Simulation summary

Formula & System & Method & Remark & Result \\
\hline
one V atom on substrate-free monolayer 1H-MoSe2 with a Mo-centred vacancy including three of its first-shell Se atoms (cut from the top face) & deposited from above, final relaxed position & r2SCAN+rVV10 & this method missed its lab check & z (mid-plane of the sheet = 0) 0.21 Å \\
single Ca atom on freestanding 1H-WSe2 monolayer with two adjacent Se vacancies in the top Se layer & transition state for permeation through the layer & r2SCAN+rVV10 & - & z (mid-plane of the sheet = 0) -1.58 Å; Ca Bader charge 1.34 e; Hirshfeld-partitioned spin magnetization on Ca 0.13 μB; N↑ − N↓ 2 μB; minimum Ca–Se distance 2.54 Å; minimum Ca–W distance 2.90 Å \\
one Ca atom on free-standing monolayer 1T-TiS2 with one S vacancy in the upper face & where it lands from below & r2SCAN+rVV10 & this method missed its lab check & z (mid-plane of the sheet = 0) -2.96 Å \\
one Se atom on a free-standing trigonal-prismatic (1H) MoS2 monolayer with one upper-plane S atom exchanged for O & as landed from underneath & r2SCAN+rVV10 & - & perpendicular height above the median plane of the sheet -3.73 Å; Bader charge q on the Se atom -0.02 e; on-site magnetic moment of Se within the PAW radius 0.00 μB; closest Se···S contact distance between guest and sheet 2.07 Å; maximum atomic displacement in the sheet 0.05 Å; total m_spin 0.00 μB \\
single Pb atom on unsupported 1H-phase MoTe2 monolayer with one substitutional O at an upper-face Te site & deposited from above, final relaxed position & r2SCAN+rVV10 & this method missed its lab check & z (mid-plane of the sheet = 0) 3.17 Å \\
single Fe atom on unsupported 1H-phase WS2 monolayer with one substitutional O at an upper-face S site & transition state for permeation through the layer & r2SCAN+rVV10 & the path crosses beside the opening & z (mid-plane of the sheet = 0) -0.07 Å; Fe Bader charge 0.47 e \\
single Cs atom on freestanding 1H-WSe2 monolayer with two adjacent Se vacancies in the top Se layer & initial adsorption site, atom arriving from below & r2SCAN+rVV10 & this method missed its lab check & z (mid-plane of the sheet = 0) -4.60 Å \\
one Sc atom on free-standing monolayer 1T-HfS2 with one S vacancy in the upper face & where it lands from below & r2SCAN+rVV10 & this method missed its lab check & z (mid-plane of the sheet = 0) -2.37 Å \\
one C atom on a suspended h-BN monolayer with an SW defect & incident from below and resting where it lands, relaxed defect with inequivalent faces & r2SCAN+rVV10 & bonds of the sheet break open; the atom heals the defect & perpendicular height above the median plane of the sheet -1.22 Å; Bader charge q on the C atom -0.28 e; on-site magnetic moment of C within the PAW radius 0.77 μB; closest C···N contact distance between guest and sheet 1.36 Å; closest C···B contact distance between guest and sheet 1.48 Å; maximum atomic displacement in the sheet 1.14 Å \\
Y/InSe monolayer with one upper-face Se monovacancy (one Y atom, no substrate) & deposited from above, final relaxed position & r2SCAN+rVV10 & this method missed its lab check & z (mid-plane of the sheet = 0) 3.35 Å \\